Simulation summary

the gas-phase dissociative electron attachment e⁻ + GeH2Ph → GeHPh⁻ + H by B2GP-PLYP-D3(BJ)//ωB97X-D3(BJ) (remark: not checked against measurements) => thermochemical threshold at 0 K 1.17 eV